DFT results

When Fe4Pt3Ga (I4/mmm) is calculated with r²SCAN, the bulk modulus B_0 is 202 GPa. We ran r2SCAN+rVV10 on SrCaSn (Pnma) and found that its bulk modulus B_0 is 33 GPa. When calcium iridium germanide (Ca₃Ir₄Ge₁₃) (Pm3̄n) is calculated with r²SCAN, the bulk modulus B_0 is 108 GPa. We ran r2SCAN+rVV10 on lead palladium oxide (PbPdO₂) (Imma) and found that its bulk modulus B_0 is 101 GPa. We ran r²SCAN on HfPt₆Sn intermetallic (P4/mmm) and found that its bulk modulus B_0 is 232 GPa. We ran r²SCAN on pyrite-type rhodium ditelluride and found that its bulk modulus B_0 is 103 GPa. When Co7AuAs16O48 (C2/m) is calculated with r2SCAN+U, the bulk modulus B_0 is 164 GPa. We ran r²SCAN on TcGa₂Al intermetallic (P4₂/mnm) and found that its bulk modulus B_0 is 112 GPa. We ran r²SCAN on scandium hafnium titanium carbide (Sc₆Hf₆Ti₄C₁₁) (R3̄m) and found that its bulk modulus B_0 is 147 GPa. We ran r²SCAN on ZrOSe (P213) and found that its bulk modulus B_0 is 133 GPa. We ran r2SCAN+rVV10 on GeNCl (R3m) and found that its bulk modulus B_0 is 63 GPa. When vanadium monosulfide (VS) (P1) is calculated with r²SCAN, the bulk modulus B_0 is 84 GPa. We ran r2SCAN+U+rVV10 on NiTcSbO7 (P-3) and found that its bulk modulus B_0 is 59 GPa. When Hg2Al4GeSiAs8 (C2) is calculated with r2SCAN+rVV10, the bulk modulus B_0 is 74 GPa. We ran r²SCAN on Cu3S4 (Fd-3m) and found that its bulk modulus B_0 is 100 GPa. We ran r2SCAN+rVV10 on hafnium diantimonide (HfSb₂) (I4/mcm) and found that its bulk modulus B_0 is 99 GPa. We ran r2SCAN+rVV10 on ordered Hg₀.₅Zn₀.₅Se (Pna2₁) and found that its bulk modulus B_0 is 60 GPa. When CsLiMg2O3 (Ama2) is calculated with r²SCAN, the bulk modulus B_0 is 73 GPa. We ran GGA-PBEsol on mercury niobium oxide (Hg₂Nb₂O₇) (Fd3̄m) and found that its bulk modulus B_0 is 159 GPa. We ran r²SCAN on beryllium tungsten nitride (BeWN₂) (R3m) and found that its bulk modulus B_0 is 307 GPa. We ran r2SCAN+rVV10 on Hf7O11N2 (P1) and found that its bulk modulus B_0 is 237 GPa. When potassium actinium sulfide (KAcS₂) (R3̄m) is calculated with r²SCAN, the bulk modulus B_0 is 36 GPa. We ran r2SCAN+rVV10 on Ta₈Nb₈InSe₆S (Cm) and found that its bulk modulus B_0 is 106 GPa. When RbTeOF₅ (P1) is calculated with r²SCAN, the bulk modulus B_0 is 16 GPa.